First-principles data

When Co14Al in P42/mnm is calculated with DFT-r2SCAN, the K_0 is 203 GPa.
When SiC in P63, No. 173 is calculated with DFT-r2SCAN, the K_0 is 213 GPa. Experiment gives SiC (cubic, F-43m) a bulk modulus of 210 GPa (293 K, polycrystal average from single-crystal data).